In₄Pd₃Pt (space group R3̄m, No. 166) / r2SCAN / average Bader charge of Pd: -0.58 e / average Bader charge of Pt: -1.08 e / average Bader charge of In: 0.70 e
Mg₂NiO₆Sb (space group P2₁/m, No. 11) / r2SCAN+U / 46 component of the elastic stiffness tensor in Voigt notation: -10.2 GPa
Br₆CrIn₂Sr (space group P1̄, No. 2) / r2SCAN+U+rVV10 / Nv at room temperature: 1.2e+20 cm^-3 / ΔE to next VB (same spin): 0.49 eV / depth of the opposite-spin valence-band top below the VBM: 0.79 eV
ZnCr2O7 (space group P21) / r2SCAN / convex hull distance ΔE_hull: 52 meV per atom / energy of cohesion: 4.52 eV/atom / volumetric mass density: 2.87 g cm⁻³
WZn₃Zr₄ (space group P4/mmm, No. 123) / r2SCAN / 4d orbital population per Zr atom (occupied states): 3.4 / mean energy of the filled zirconium 4d states measured from the Fermi level: -1.66 eV / 5d orbital population per W atom (occupied states): 5.1 / mean energy of the filled tungsten 5d states measured from the Fermi level: -1.53 eV / 3d orbital population per Zn atom (occupied states): 9.9 / mean energy of the filled zinc 3d states measured from the Fermi level: -7.15 eV
AuMn₅S₈ (space group F4̄3m, No. 216) / r2SCAN / d ln μ/d ln V of the magnetic moment μ: 0.62 / hydrostatic bulk modulus: 77.0 GPa
Ga₂PdPtTi₂ (space group P6̄m2, No. 187) / r2SCAN (remark: metallic, and in good metals electrons carry most of the heat) / electron thermal conductivity ke at room temperature (WF law): 27 W m-1 K-1 / Pugh's ratio B/G: 2.63 / compressional wave velocity: 4.98 km/s / shear wave velocity: 2.50 km/s / mean acoustic wave velocity: 2.81 km/s / T_Debye: 337 K / minimal lattice thermal conductivity (k_min): 0.90 W m-1 K-1
BaCa2Cu2Ge2 (space group R-3m) / r2SCAN / average Bader charge of Ba: 1.28 e / average Bader charge of Ca: 1.29 e / average Bader charge of Cu: -0.47 e / average Bader charge of Ge: -1.46 e
AgBr₅CdTl₂ (space group Cmc2₁, No. 36) / r2SCAN+rVV10 / volume per atom: 30 Å³/atom
Al₅CrHf (space group P4/mmm, No. 123) / r2SCAN / CIELAB lightness L*: 75 / a* coordinate in CIELAB color space: 1 / yellowness (b*): 0.00 / chroma C*: 1
Be3(AsO4)2 (space group C2/c) / r2SCAN / volume per atom: 11 Å³/atom
ZrS (space group I41md) / r2SCAN / in-plane electron effective mass m*ab: 0.31 m_e / electron effective mass along c: 0.70 m_e
Sc3Ru3SiSb2 (space group P-62m) / r2SCAN / resistivity × MFP, worst axis: 162 ×10⁻¹⁶ Ω m²
SrSnN (space group P4/nmm) / r2SCAN / Sr 4d projected DOS at the Fermi level (states/eV per Sr atom): 0.050 / Sn 5s projected DOS at the Fermi level (states/eV per Sn atom): 0.040 / Sn 5p projected DOS at the Fermi level (states/eV per Sn atom): 0.30 / N 2p projected DOS at the Fermi level (states/eV per N atom): 0.13
SrAu6Si (space group R-3m) / r2SCAN / volumetric mass density: 12.5 g cm⁻³
F₈K₂Ti (space group C2/m, No. 12) / r2SCAN shifted to the HSE06 gap / zero-frequency electronic refractive index: 1.45 / electronic dielectric constant: 2.11 / real part of the complex refractive index at 589 nm: 1.46 / zero-frequency electronic birefringence Δn(0): 0.104 / birefringence at a wavelength of 589 nm: 0.113 / reciprocal dispersive power: 54
Au₆HfZr (space group Pmm2, No. 25) / r2SCAN / intraband plasma frequency: 4.51 eV / Fermi velocity vF (rms): 5.68 ×10⁵ m/s / product of resistivity and mean free path: 14.4 ×10⁻¹⁶ Ω m² / lowest plasma frequency ωp: 3.65 eV / largest principal value of ωp: 5.47 eV / figure of merit ρλ along the optimal transport axis: 9.76 ×10⁻¹⁶ Ω m²
LaCo2Ga2 (space group I4/mmm) / r2SCAN / 5d orbital population per La atom (occupied states): 2.2 / mean energy of the filled lanthanum 5d states measured from the Fermi level: -2.39 eV / 4f orbital population per La atom (occupied states): 0.2 / mean energy of the filled lanthanum 4f states measured from the Fermi level: -1.57 eV / 3d orbital population per Co atom (occupied states): 7.8 / mean energy of the filled cobalt 3d states measured from the Fermi level: -1.98 eV
K₂O₄Rb₂Ru (space group C2/m, No. 12) / r2SCAN / Pugh's ratio B/G: 2.85 / compressional wave velocity: 3.65 km/s / shear wave velocity: 1.78 km/s / mean acoustic wave velocity: 2.00 km/s / T_Debye: 219 K / minimal lattice thermal conductivity (k_min): 0.54 W m-1 K-1
AsLa₄PtS₂ (space group P2/m, No. 10) / r2SCAN+rVV10 / reflectance at 450 nm: 25 % / reflectance at 550 nm: 24 % / reflectance at 633 nm: 20 % / reflectance at 650 nm: 21 %
CrPdSe₄ (space group C2/m, No. 12) / r2SCAN+rVV10 / 4d orbital population per Pd atom (occupied states): 8.7 / mean energy of the filled palladium 4d states measured from the Fermi level: -3.79 eV / 3d orbital population per Cr atom (occupied states): 4.8 / mean energy of the filled chromium 3d states measured from the Fermi level: -1.93 eV / 4p orbital population per Se atom (occupied states): 4.3 / mean energy of the filled selenium 4p states measured from the Fermi level: -2.88 eV
Ga₃Ni (space group Cmcm, No. 63) / r2SCAN / absorption cross section per unit volume of a small sphere in water from 400 to 700 nm: 9.6 μm²/μm³ / absorption cross section per unit volume of a small sphere in water from 700 to 1350 nm: 3.2 μm²/μm³
Sc8Ga2Ge (space group C2/m) / r2SCAN / net magnetization: 0.2 Bohr magnetons per atom
AgAu₆Sb (space group Fmmm, No. 69) / r2SCAN / Au–Au nearest-neighbor distance: 2.89 angstrom / nearest-neighbour bond length d(Ag–Au): 2.96 angstrom / nearest-neighbour bond length d(Au–Sb): 2.96 angstrom